Ca<sub>2</sub>Sc<sub>2</sub>N<sub>3</sub> [R-3m, No. 166]
functional: DFT (r2SCAN)
net magnetic moment μ: 0.0 μB per atom

InSn<sub>4</sub>Sb<sub>5</sub> [R3m, No. 160]
functional: r2SCAN+rVV10
second-highest principal plasma energy divided by the highest: 0.91
fraction of incident solar radiation absorbed by a flat surface: 16 %
T<sub>vis</sub> (daylight, 10 nm thick film): 14 %
localized surface plasmon resonance quality factor −ε<sub>1</sub>/ε<sub>2</sub> at 633 nm: 1.44
reflectivity R(λ = 633 nm): 84 %
reflectance difference between polarizations at 633 nm: 1 points